| Compound | Symmetry | Case | Theory | Lowest stable charge [e] |
|---|---|---|---|---|
| α-aluminum fluoride | R-3c | Br_F defect | r²SCAN with HSE06 band edges | 0.00 |